Calculated properties

crystal & space group & case & method & remark & lowest q = 0 optical phonon frequency ν$_{opt}$ (minus sign if imaginary) [1/cm] \\
\hline
Al5 Fe1 Y3 & P$\bar{6}$2m, #189 & - & GGA-PBEsol & not the ground state & 92.51 \\
Ga2 Pt2 Zn1 & P$\bar{3}$m1, #164 & - & HSE & - & 89.00 \\
Ga1 In1 Sb2 & R$\bar{3}$m, #166 & - & SevenNet-l3i5 (machine-learned potential) & - & 31.58 \\
Fe3 Mn2 Ni5 & P4/mmm, #123 & - & GGA-PBEsol & - & 74.19 \\
Cu1 In4 Ni2 & R$\bar{3}$m, #166 & - & GGA-PBEsol & - & 74.77 \\
Al2 Ba3 Ge2 & Immm, #71 & - & r²SCAN & - & 51.53 \\
C22H18O2 & P-1 & at 1 GPa & CHGNet 0.3.0+D3(BJ) (machine-learned potential) & doubtful: it relaxed to a cell whose proportions differ from the given one's by over 8% & 33.57 \\
C34H28N4 & C2/m & at 3 GPa & HSE06+D3(BJ) & - & 31.54 \\